Calculated properties

According to r2SCAN-D4/SMD//B3LYP-D4, the Si-Si bond-breaking attack of OH⁻(aq) on the Si(SiH3)F2-SiH3 cluster model of silicon (1 additional explicit water molecule(s), 1 M etchant, competing associative route other than the lowest path found) (remark: this method missed its lab check; rough, as a constrained structure stands in for a saddle; with so few waters the barrier may be far off) has a Gibbs energy barrier at 25 °C (largest rise from the reactants or any minimum reached first) of 39.2 kJ/mol.
According to harmonic transition-state theory on optB88-vdW//rev-vdW-DF2, MoBr4* → MoBr3* + Br* on Mo(110) precovered with 3.6 C2H5/nm² (slab cell with a surface area of 1.12 nm²) (remark: the same calculation in rev-vdW-DF2 missed its lab check on clean surfaces' barriers; an adsorbed state may be short-lived; the saddle has no imaginary mode on a rigid slab; an earlier saddle may be higher; may be too fast, as any rise to the separated fragments isn't counted; further bonds break past the saddle) has a log10 of the forward rate constant in s⁻¹ (200 °C) of 10.9, a log10 of the forward rate constant in s⁻¹ (300 °C) of 11.2 and a log10 of the forward rate constant in s⁻¹ (400 °C) of 11.4.
At the r2SCAN+rVV10 level, rocksalt Al0.67Sc0.33N co-doped with 8.33% Si on the cation sublattice and 8.33% C on the anion sublattice (stress-free, Al28Sc16Si4C4N44 SQS supercell, one configuration) (remark: not checked against measurements) shows a lattice constant a of 4.232 Å.
At the RPBE//rev-vdW-DF2 level, the reaction Ni(acac)2* → Ni(CH3C(O)CC(CH3)O)(acac)* + H* on Al/Ni-terminated NiAl(110) precovered with 1.8 CH3CH(CH2)CH3 per nm² (1.64 nm² cell, acac: acetylacetonate) (remark: the reactant is unbound in this method, so this means little) shows an activation barrier from the adsorbed reactant of 2.22 eV.
According to RPBE on r2SCAN geometries, the recoil ejection of O from the surface of Ir(111), with a quarter layer of O in fcc hollows (2×2) (kick along the outward normal to the O atom, which has 3 O-Ir bonds to the surface and is outermost, 1.02 nm² cell at 0 K) (remark: the same calculation in r2SCAN missed its lab check on differences between elements' cohesive energies) has a frozen-atom removal energy (to take neutral O far away with every atom frozen) of 4.39 eV.
At the BEEF-vdW on rescaled rev-vdW-DF2 geometries level, subsurface interstitial H under the Si-terminated hexagonal MoSi2(10-11) surface (1.4 H atoms/nm², most stable site 2.15 to 4.3 Å deep) (remark: the same calculation in rev-vdW-DF2 missed its lab check on pure metals) shows an absorption energy (H taken from gaseous ½ H2, negative if exothermic) of 1.19 eV and an energy relative to H on the surface of 1.52 eV.
At the r2SCAN + one-dimensional multiphonon theory with HSE06 coupling level, a substitutional C impurity at the O site in ordered Hf0.5Zr0.5O2 in Pc (on the O sublattice with 2 Hf and 2 Zr neighbours, average bond length 2.19 Å, total magnetization 1 μB for q = -1 and 0 μB for q = -2) (remark: one charge is never the lowest (negative U); the host also self-traps holes; from an extrapolated curve; other routes probably dominate; such values missed their lab check badly, and real capture can be far faster) shows a direct multiphonon capture cross-section at 300 K (hole capture at charge -2) of 5.2e-19 cm².
According to RPBE//r2SCAN+rVV10, the etch step (*Ge)(*Si)(*SiF)GeF + F2(g) → (*Ge)(*Si)GeF2 + *SiF2 (F2 breaking the Ge-Si dimer bond) on Si0.5Ge0.5(100)-(2×1), with one F on each dimer atom (at the Ge that starts bonded to F at 1.75, Si at 2.40, Si at 2.47 and Ge at 2.44 Å, whose 2.47 Å bond breaks, 1.22 nm² cell) (remark: not checked against measurements; one random arrangement of the alloy) has a reaction energy (from the separated reactants to the product) of -6.58 eV.
At the r²SCAN level, K diffusion by exchange with a vacancy in NbC in Fm-3m (on the Nb sublattice, in a pair with one Nb vacancy) (remark: not checked against measurements; an upper bound; activation energies built on it missed their lab check) shows a migration barrier (in all three dimensions) of 4.27 eV and a top of the highest hop in which the guest moves (above the lowest guest-vacancy pair) of 2.93 eV.
According to PBEsol on rescaled r2SCAN geometries, Cl trapped at a vacancy of Nb in NbAl3 in I4/mmm (Cl neighboring 8 Al, incl. Nb vacancy formation, μ_Cl from HCl with H2 as product, μ_Nb from pure Nb) (remark: not checked against measurements) has a solution energy (without zero-point energy) of 3.56 eV and a solution energy (with zero-point energy from r2SCAN) of 3.55 eV.
At the r²SCAN level, B trapped at a vacancy of Si in Ni2Si in Pnma (boron with 9 Ni in its first coordination shell) shows a Bader charge of B of -0.16 e and a Bader volume of B of 8.1 Å³.
According to PBEsol ΔSCF on HSE06 geometries, an Al atom (bonded to 4 O at 1.73 to 1.85 Å; 2.1 Å from the defect's centre; 5.1 Å into the amorphous Al2O3 from the interface) at an O vacancy (charge +2; 5.2 Å into the amorphous Al2O3 from the interface) in a stack of a-Al2O3-coated a-In3GaZn2O8 (remark: atoms' shifts narrowly missed their lab check; one small model of the interface; includes a wider rearrangement of the stack; the frozen core made Al's shifts 12% off in test molecules) has a final-state (screening) part of the Al 2p shift (relative to the same atom without the defect) of 0.05 eV.
According to r2SCAN on r2SCAN+rVV10 geometries, a substrate-free HfO2 film with a thickness of 8 cation layers, cut parallel to the (101) plane of the polar Pca21 crystal (c-axis polarization, 5 H2O added to each side of the slab, in-plane cell area 36 Å²) (remark: not checked against measurements; some molecules are loosely bound and turn easily; sensitive to the arrangement of H) has a vacuum level at the polarization's positive face minus that at its negative face of -4.07 eV.
At the binary-encounter-Bethe (BEB) theory on G0W0 levels//ωB97X-D3(BJ) level, gaseous NCl2 (name: nitrogen dichloride) (remark: not checked against measurements) shows a total electron-impact ionization cross section at 12 eV of 0.106 Å², a total electron-impact ionization cross section at 15 eV of 0.977 Å², a total electron-impact ionization cross section at 20 eV of 2.86 Å², a total electron-impact ionization cross section at 30 eV of 5.57 Å², a total electron-impact ionization cross section at 50 eV of 7.88 Å² and a total electron-impact ionization cross section at 70 eV of 8.37 Å².
According to HSE06 ΔSCF on r2SCAN geometries, a Ga atom (with a share of the trapped electrons; neighbours O at 1.79, 1.99 and 2.15 Å; nearest metal In at 2.63 Å; 1.9 Å from the defect) at an O vacancy holding one H (charge -1; as H on metal; the missing O was bonded to 1 In and 2 Ga; nearest metals In at 1.7 Å, Ga at 1.9 Å, Ga at 1.9 Å, Ga at 3.2 Å and Ga at 3.6 Å) in amorphous indium gallium zinc oxide with an atomic ratio of In:Ga:Zn = 1:4:1 (remark: not checked against measurements; a learned potential made the glass; metals trap two of the electrons, and in HSE06 such forms are almost never as stable as charge +1; without the cell's charged background, about 0.2 eV higher per unit of positive charge) has a core-level Ga 2p binding-energy shift (relative to its element's mean in the defect-free film) of -0.58 eV.
At the r²SCAN level, substitutional P on the C sublattice with added H, close to the interface of SiO2 on 4H-SiC(11-20) (distance 2.1 Å from interface 1 into 4H-SiC) (remark: one site in one model; includes a wider rearrangement of the stack; not checked against measurements) shows a binding energy (positive if bound) relative to interstitial H 6.8 Å into the 4H-SiC (Fermi level at the VBM of 4H-SiC) of 1.52 eV.
According to HSE06 on r2SCAN geometries, an O atom (bonded to 2 In and 1 Ga at 1.83 to 2.25 Å) in amorphous indium gallium zinc oxide with an atomic ratio of In:Ga:Zn = 3:1:1 (no defects, quench #5) (remark: such values missed their lab check; a learned potential made the glass) has a quadrupole coupling C_Q of ¹⁷O of -5.62 MHz.
At the ωB97M-V/SMD//B3LYP-D4 level, the second TS in the aqueous Ta-O bond-breaking reaction between H3PO4 and the TaO(OH)2-OTaO(OH)2 cluster model of Ta2O5 (3 further explicit waters, etchant at 1 mol/L, a path on which the metal first binds the new group; at this point: H transfer) shows a Ta-O Wiberg bond order (bond to the leaving group) of 0.63, an intrinsic atomic orbital charge on the central Ta of 2.01 e and an intrinsic atomic orbital charge on the leaving O of -0.84 e.
At the PBE0-D3(BJ)//ωB97X-D3(BJ) level, the gas-phase dissociative ionization e⁻ + InCl2(hfac) → InCl2⁺ + hfac + 2 e⁻ (hfac: hexafluoroacetylacetonato) (remark: not checked against measurements) shows a thermochemical threshold energy at 0 K of 11.80 eV.
According to r²SCAN, an O atom (bonded to 3 Ga; 3.60 Å from the defect) at interstitial H (charge +1; as a hydroxyl; nearest metals Ga at 2.4 Å, Zn at 2.5 Å, Zn at 2.6 Å, Ga at 2.7 Å and Ga at 3.0 Å) in amorphous Ga-Zn-O with Ga:Zn = 2:1 (remark: not checked against measurements; a learned potential made the glass; includes a lasting rearrangement of the glass; without the cell's charged background, about 0.2 eV higher per unit of positive charge; with the core hole its sign may differ) has an initial-state O 1s binding-energy shift (relative to its element's mean in the defect-free film) of -0.71 eV and an initial-state O 1s binding-energy shift (relative to the same atom without the defect) of -0.20 eV.
According to CCSD(T)//ωB97X-D3(BJ), the gas-phase dissociation MnMe(CO)3 → MnMe(CO)2 + CO (remark: not checked against measurements; some of this molecule's thresholds have a large triples correction; a ground state's spin is unsure) has a bond dissociation energy at 0 K of 1.26 eV.
According to r2SCAN+rVV10, the etch step HBr(g) → Br (on 1 Zr) + H (on 1 O) (HBr splitting its H-Br bond, starting over Zr and O) on hydroxylated monoclinic ZrO2(-111), with 2.3 terminal OH, 2.3 bridging OH and 2.3 H2O per nm² (1.33 nm² cell) has a change in the cell's outward dipole (with the products adsorbed, from the surface before the step) of -0.26 e Å.
According to LAK on r2SCAN geometries, an O atom (bonded to 2 Ga and 1 Zn; 2.65 Å from the defect) at an O vacancy (charge +2; the missing O was bonded to 1 In and 2 Ga; nearest metals Ga at 2.0 Å, In at 2.4 Å, Ga at 3.0 Å, Ga at 3.1 Å and Ga at 3.2 Å) in amorphous In-Ga-Zn oxide (In:Ga:Zn = 1:2:1) (remark: such values missed their lab check; a learned potential made the glass) has a quadrupole coupling C_Q of ¹⁷O of 4.70 MHz.
At the rev-vdW-DF2 level, Pd substituting for one Al atom at a depth of 2.7 Å in Al-terminated γ-TiAl(110) (indexed on the four-atom unit cell) shows a height of Pd above the clean surface's top atoms of -2.79 Å, a displacement of Pd from the lattice site of 0.06 Å, a distance from Pd to the nearest Al of 2.70 Å, a distance from Pd to the nearest Ti of 2.84 Å, a Bader charge of Pd of -1.95 e and a largest displacement of a host atom of 0.08 Å.
At the HSE06 on r2SCAN geometries level, interstitial Au in amorphous Si2N2O (Fermi level at the middle of the band gap) (remark: not checked against measurements; a learned potential made the glass; no lower charge was tried) shows a most stable charge state of -1 e.
At the ωB97X-D3(BJ) level, the gas-phase protolysis Rh(CH2CHCH2)3 + CH3C(O)OH → Rh(CH2CHCH2)2(CH3C(O)O) + CH3CHCH2 shows a Rh-O distance (new bond in the first product) of 2.19 Å, a Rh-O Mayer bond order (new bond in the first product) of 0.79, a Hirshfeld charge on the Rh in the first product of 0.44 e, a H-C distance (new bond in the second product) of 1.10 Å and a H-C Mayer bond order (new bond in the second product) of 0.96.
According to RPBE, Mo diffusion along the coincidence interface of Rh(111) with Ti-terminated TiN(111) (matched at 16:13 surface cells, rotated by 13.9°, TiN strained by -0.4% and -0.4%) (remark: the same calculation in r2SCAN missed its lab check; an idealized interface; metastable, as the host can rebuild around the defect) has a segregation energy from its most stable site in bulk Rh (negative if bound) of 0.18 eV.
At the rev-vdW-DF2 level, the reaction CH3CH2I* → C2H5* + I* on Ru(0001) precovered with 1.9 (Cp) per nm² (1.59 nm² cell) (remark: further bonds break past the saddle) shows a C-I distance in the transition state (breaking bond) of 2.71 Å, a magnitude of the transition state's imaginary frequency (rigid slab) of 67 cm-1, a net Bader charge on the adsorbate in the transition state of -0.14 e and a zero-point correction to the forward barrier of -0.08 eV.
According to binary-encounter-Bethe (BEB) theory on G0W0 levels//ωB97X-D3(BJ), gaseous C3H8 (name: propane) (remark: not checked against measurements) has a total electron-impact ionization cross section at 15 eV of 0.787 Å², a total electron-impact ionization cross section at 20 eV of 2.91 Å², a total electron-impact ionization cross section at 30 eV of 6.10 Å², a total electron-impact ionization cross section at 50 eV of 8.67 Å², a total electron-impact ionization cross section at 70 eV of 9.19 Å² and a total electron-impact ionization cross section at 100 eV of 8.91 Å².
According to GGA-PBEsol, ZrO2, tetragonal, S.G. P42/nmc, cation sites 3.12% Al and 3.12% V (stress-free, Zr30AlVO64 SQS supercell, one configuration) (remark: the same calculation in r2SCAN+rVV10 missed its lab check) has a mean static permittivity (at fixed strain) of 47.7, a lowest principal static permittivity (at fixed strain) of 21.5, a middle principal static permittivity (at fixed strain) of 58.8 and a highest principal static permittivity (at fixed strain) of 62.8.
According to RPBE + harmonic transition-state theory on rescaled rev-vdW-DF2 geometries and vibrations, outdiffusion of fluorine at the IrSi(011) surface with Si termination (axes b < a < c, F adlayer of 5.1 atoms/nm² (4 per cell), minimum-energy site ≤ 2.15 Å deep → minimum-energy surface site, for the most weakly bound atom with the rest left on the surface) (remark: not checked against measurements; a host atom moved far off its site; a lower route may have been missed) has a log10 of the rate constant in s⁻¹ (200 °C) of -4.6, a log10 of the rate constant in s⁻¹ (300 °C) of -1.6 and a log10 of the rate constant in s⁻¹ (400 °C) of 0.6.
According to LAK on r2SCAN geometries, an O atom (bonded to 4 In; 2.88 Å from the defect) at an O vacancy (charge +2; the missing O was bonded to 3 In; nearest metals In at 2.1 Å, In at 2.2 Å, In at 2.4 Å, In at 2.8 Å and In at 3.3 Å) in amorphous In2O3 (remark: such values missed their lab check; a learned potential made the glass) has a quadrupole coupling C_Q of ¹⁷O of 2.39 MHz.